r2SCAN with hybrid band edges predicts that amorphous Si0.7P0.3O2.15 on GaN (remark: a learned potential made the glass; this method failed a lab check: barrier for electrons) has a conduction band discontinuity (Si₀.₇P₀.₃O₂.₁₅ relative to GaN) of 4.38 eV.
r2SCAN+rVV10 predicts that P63/mmc Mg(0001) on P42/mnm MoO2(101) has a work of separation W_sep of 1.73 J/m^2 and a minimum interfacial distance of 1.96 Å.
r2SCAN+rVV10 with HSE06 band edges gives cubic NaF (100)/cubic BaSnO₃ (100) a valence band discontinuity ΔEv (positive if higher in NaF) of -2.62 eV and a conduction band discontinuity ΔEc (positive if higher in NaF) of 3.63 eV.
DFT-HSE06 gives Cd4OS3 (I-42m) (remark: or more) a minimum same-k energy spacing from the lowest conduction band to the next near the conduction band minimum in HSE06 of 3 eV.
r2SCAN+rVV10 with HSE06 band edges predicts that cubic NaBr (100)/spinel ZnRh₂O₄ (100) has a valence band discontinuity ΔEv (positive if higher in NaBr) of -1.31 eV and a conduction band discontinuity ΔEc (positive if higher in NaBr) of 1.09 eV.
r2SCAN+rVV10 gives TaN (101̄1) [P6̄2m] on top of orthorhombic AlGaN₂ (100) [wurtzite (11-20)] a minimum interfacial distance of 1.90 Å and an interface dipole of 0.252 eV.
r2SCAN+rVV10 with HSE06 band edges gives P63/mmc Nb4AlC3(0001) on P-4m2 AlInAs2(112) [zincblende (110)] (remark: this method failed a lab check: a barrier's change between two metals on one substrate) a φBn of 0.336 eV and a φBp of 1.06 eV.
r2SCAN+rVV10 gives hexagonal ZnO (112̄0) on top of TiO₂ (101) [I4₁/amd], lattice match 2 a work of separation W_sep of 0.848 J/m^2, a minimum interfacial distance of 1.94 Å and an interface dipole of -0.0260 eV.
DFT-r2SCAN predicts that TiSi (titanium monosilicide) (Cmcm) has a volume of 14.8 Å³/atom.
r2SCAN+rVV10 with HSE06 band edges predicts that cubic LiBr (100)/hexagonal SrP (101̄0) has a valence band discontinuity ΔEv (positive if higher in LiBr) of -3.84 eV and a conduction band discontinuity ΔEc (positive if higher in LiBr) of 1.16 eV.
r2SCAN+rVV10 predicts that hexagonal MoSe₂ (0001) on top of c-BN (110) has a work of separation W_sep of 0.341 J/m^2, a minimum interfacial distance of 3.27 Å and an interface dipole of 0.00537 eV.
DFT-PBEsol gives the HfTi₃O(111) surface (Pm3̄m) an E_surf of 2.15 J/m^2.